We ran r2SCAN+rVV10 on monolayer MoSe2 with an adsorbed Mn_2 cluster (lowest form found, unreacted with the surface) (remark: this method missed its lab check; rests on an intact structure that is metastable against reacting with the surface) and found that its binding energy per atom against isolated adatoms (positive if bound) is 0.31 eV, its energy to detach one atom as an isolated adatom is 0.61 eV and its binding energy per atom against free atoms (positive if bound) is 1.19 eV. When Nb_6 cluster on the clean GaAs(110) surface (lowest form found, unreacted with the surface) is calculated with DFT-PBEsol (remark: the same calculation in r2SCAN+rVV10 missed its lab check; an atom lies within the surface; a larger cell may hold a lower, longer shape; rests on an intact structure that is metastable against reacting with the surface), the binding energy per atom against isolated adatoms (positive if bound) is 1.26 eV, the energy to detach one atom as an isolated adatom is 1.21 eV, the energy per atom relative to the bulk metal is 1.27 eV, the energy to split into adsorbed clusters of 4 and 2 atoms is 2.09 eV and the energy to split into adsorbed clusters of 3 and 3 atoms is -0.37 eV. When a 4-atom Pt cluster on Rh(111) (lowest form found, unreacted with the surface) is calculated with RPBE (remark: the same calculation in r2SCAN+rVV10 missed its lab check; a larger cell may hold a lower, longer shape), the binding energy per atom against isolated adatoms (positive if bound) is 0.33 eV, the energy to detach one atom as an isolated adatom is 0.29 eV, the energy per atom relative to the bulk metal is 0.45 eV, the binding energy per atom against free atoms (positive if bound) is 4.38 eV and the energy to split into adsorbed clusters of 2 and 2 atoms is 0.75 eV. We ran r2SCAN+rVV10 on the Zn_3 cluster on Ru(0001) with a 1/4 ML (2×2) O overlayer in hcp hollow sites (lowest form found, unreacted with the surface) (remark: this method missed its lab check; the slab's magnetism may be an artefact) and found that its binding energy per atom against isolated adatoms (positive if bound) is 0.16 eV, its energy to detach one atom as an isolated adatom is 0.14 eV, its energy per atom relative to the bulk metal is 0.04 eV and its binding energy per atom against free atoms (positive if bound) is 1.64 eV. We ran r2SCAN+rVV10 on a 6-atom W cluster on bare β-Si3N4(0001) (lowest form found, unreacted with the surface) (remark: this method missed its lab check; the intact adatom is only metastable; rests on an intact structure that is metastable against reacting with the surface; the surface is metastable, as it has a lower form) and found that its binding energy per atom against isolated adatoms (positive if bound) is -0.19 eV. When a 4-atom Mn cluster on bare InP(110) (lowest form found, unreacted with the surface) is calculated with r2SCAN+rVV10 (remark: this method missed its lab check; an atom lies within the surface; the intact adatom is only metastable; rests on an intact structure that is metastable against reacting with the surface; its magnetic state differs between methods), the binding energy per atom against isolated adatoms (positive if bound) is 0.45 eV and the energy to detach one atom as an isolated adatom is 0.92 eV. When Ti_2/4H-SiC(0001) with each topmost Si atom capped by one H (lowest form found, including any reaction with the surface) is calculated with HSE06+D3(BJ)//r2SCAN+rVV10 (remark: the same calculation in r2SCAN+rVV10 missed its lab check; it reacts with the surface, and a lower structure may well be missing), the binding energy per atom against isolated adatoms (positive if bound) is 0.91 eV. When Mg 3-atom cluster supported on TiN(111) with a complete NH layer occupying the next layer of N sites (lowest form found, unreacted with the surface) is calculated with RPBE (remark: the same calculation in r2SCAN+rVV10 missed its lab check; an idealized termination), the binding energy per atom against isolated adatoms (positive if bound) is 0.10 eV, the energy to detach one atom as an isolated adatom is 0.13 eV, the energy per atom relative to the bulk metal is 0.36 eV and the binding energy per atom against free atoms (positive if bound) is 0.98 eV. We ran DFT-PBEsol on a 3-atom In cluster on bare Si(100), with buckled dimers (p(2×2)) (lowest form found, unreacted with the surface) (remark: the same calculation in r2SCAN+rVV10 missed its lab check) and found that its binding energy per atom against isolated adatoms (positive if bound) is 0.21 eV, its energy to detach one atom as an isolated adatom is 0.60 eV and its binding energy per atom against free atoms (positive if bound) is 3.09 eV. When a 3-atom Re cluster on hydroxylated α-Al2O3(0001), with 15.3 bridging OH per nm² (lowest form found, unreacted with the surface) is calculated with DFT-PBEsol (remark: the same calculation in r2SCAN+rVV10 missed its lab check), the binding energy per atom against isolated adatoms (positive if bound) is 3.27 eV, the energy per atom relative to the bulk metal is 4.85 eV and the binding energy per atom against free atoms (positive if bound) is 3.94 eV. We ran r2SCAN+rVV10 on Nb_2 cluster on the clean RuO2(110) surface (lowest form found, including any reaction with the surface) (remark: this method missed its lab check; it reacts with the surface, and a lower structure may well be missing; the slab's magnetism may be an artefact) and found that its binding energy per atom against isolated adatoms (positive if bound) is -0.27 eV, its energy per atom relative to the bulk metal is -3.05 eV and its binding energy per atom against free atoms (positive if bound) is 9.81 eV. We ran r2SCAN+rVV10 on a supported Zn_4 cluster on W(110) with a half-monolayer (2×1) adlayer of O in 3-fold hollows (lowest form found, unreacted with the surface) (remark: this method missed its lab check; a larger cell may hold a lower, longer shape; the flat form isn't level) and found that its binding energy per atom against isolated adatoms (positive if bound) is 0.18 eV, its energy to detach one atom as an isolated adatom is -0.07 eV, its energy per atom relative to the bulk metal is 0.37 eV, its binding energy per atom against free atoms (positive if bound) is 1.31 eV and its energy to split into adsorbed clusters of 2 and 2 atoms is -0.02 eV. We ran r2SCAN+rVV10 on 2-atom Nb nucleus on a Ti(0001) substrate (lowest form found, unreacted with the surface) (remark: this method missed its lab check; the slab's magnetism may be an artefact) and found that its binding energy per atom against isolated adatoms (positive if bound) is 0.35 eV, its energy to detach one atom as an isolated adatom is 0.69 eV, its energy per atom relative to the bulk metal is 1.22 eV and its binding energy per atom against free atoms (positive if bound) is 5.54 eV. When Ru_2/SiO2(101) (α-cristobalite, 2.4 OSiMe3 nm⁻², 2.4 OH nm⁻²) (lowest form found, unreacted with the surface) is calculated with r2SCAN+rVV10 (remark: this method missed its lab check; may include a change of the surface itself; an atom lies within the surface; rests on an intact structure that is metastable against reacting with the surface; the flat form isn't level), the binding energy per atom against isolated adatoms (positive if bound) is 1.12 eV, the energy to detach one atom as an isolated adatom is 2.24 eV, the energy per atom relative to the bulk metal is 4.63 eV and the binding energy per atom against free atoms (positive if bound) is 2.04 eV. We ran r2SCAN+rVV10 on a 6-atom Mn cluster on bare wurtzite ZnO(10-10) (lowest form found, unreacted with the surface) (remark: this method missed its lab check; the intact adatom is only metastable; a larger cell may hold a lower, longer shape) and found that its binding energy per atom against isolated adatoms (positive if bound) is 0.22 eV and its energy to detach one atom as an isolated adatom is 0.19 eV. We ran RPBE on a supported Mg_2 cluster on the θ-TaN(0001) surface with a complete NH layer in the next N positions (lowest form found, unreacted with the surface) (remark: the same calculation in r2SCAN+rVV10 missed its lab check; an idealized termination) and found that its binding energy per atom against isolated adatoms (positive if bound) is -0.05 eV, its energy to detach one atom as an isolated adatom is -0.11 eV, its energy per atom relative to the bulk metal is 0.34 eV and its binding energy per atom against free atoms (positive if bound) is 0.99 eV. When a 4-atom Sb cluster on bare rutile TiO2(110) (lowest form found, unreacted with the surface) is calculated with rev-vdW-DF2 (remark: the same calculation in r2SCAN+rVV10 missed its lab check; depends on the slab's thickness), the binding energy per atom against isolated adatoms (positive if bound) is 1.02 eV, the energy to detach one atom as an isolated adatom is 1.21 eV, the binding energy per atom against free atoms (positive if bound) is 2.60 eV and the energy to split into adsorbed clusters of 2 and 2 atoms is 1.87 eV.